DFT results

CrTbTeO₆ in P3̄1c by r2SCAN+U -> K0 164 GPa
cubic potassium aluminate by HSE06 -> theoretical minimum direct band gap 4.59 eV
beta-digallium triselenide (010) surface in Cc by band alignment in G0W0 (on r2SCAN's bands) -> quasiparticle ionisation energy (IE) from G_0W_0 6.49 eV, electron affinity χ of the lowest-energy surface from G_0W_0 4.00 eV
BaTeS₃ in Pnma by r2SCAN+rVV10 -> rigidity modulus 17 GPa, elastic modulus (E) 44 GPa
KSc4S6 in Cmcm by r2SCAN+rVV10 -> volume 20.7 Å³/atom
Zn₄SeS₃ in R3m by DD-r2SCANH with spin-orbit coupling -> DD-r²SCANH Eg(min. direct) − Eg(fundamental) 0.00 eV
Ti5TaN6 in C2/m, (131) surface by r2SCAN (remark: on (131), O next to Ta, H to N) -> adsorption energy ΔE_ads of H₂O dissociated into neighboring fragments, calculated with r2SCAN -0.89 eV
Si₂BP in I4̄2d by an optimally tuned hybrid (PBE-based) -> theoretical lowest direct band gap minus fundamental band gap from the optimally tuned hybrid 0.00 eV, tuned fraction of short-range exact exchange 19.5 %, ⟨r²⟩ − ⟨r⟩² of the Wannier function used for tuning 1.90 Å²
CuCaN in P4₂/mmc by r2SCAN -> density 4.30 g/cc, energy relative to competing phases -62 meV/atom, cohesive energy 4.25 eV atom⁻¹
Ni₄₇CoGe₁₆ in I4/mmm by r2SCAN -> theoretical bandgap 0.00 eV
monoclinic zinc diphosphide by a search for surface states (r2SCAN) (remark: may differ on a face or cut of like energy) -> surface band gap (semilocal DFT) 0.97 eV
NaLuTi2O6 in Pmc21 by r2SCAN -> formation energy -3.33 eV atom⁻¹
WNiB in Pnma, (210) surface by r2SCAN -> r2SCAN molecular adsorption energy of H₂O -1.04 eV
GaZnNi₂ in Fm3̄m by r2SCAN -> formation energy -0.33 eV atom⁻¹
Zn₂TeSe in P4̄m2 by HSE06+D3 -> net spin moment 0.00 Bohr magnetons per atom
Zn2MnO4 in Pbam by r2SCAN -> rigidity modulus 64 GPa, elastic modulus (E) 169 GPa